Computed values

Task: estimate the PBE result for Sr2ZrNbO6 [P4/mmm, No. 123] (under an applied pressure of 2 GPa).
Answer: DOS within ~0.2 eV of EF 0.226 states/eV per atom

Task: estimate the PBE result for SnGeO4 [Pmn21].
Answer: lattice parameter a 3.093 Å, lattice constant b 9.340 Å, cell length c 4.634 Å, ρ 6.335 g/cc and mean NN distance 1.963 Å

Task: estimate the r2SCAN+rVV10 result for HfS3 [P2_1/m, No. 11] (biaxially strained by +1.5% in the (001) plane).
Answer: strain energy 4.318 meV atom⁻¹ and average of the two in-plane principal stresses (tension taken as positive) 2.280 GPa

Q: What does HSE06 give for Al5BN6 [P3m1]?
A: The computed lowest direct band-gap energy E_dir is 5.537 eV.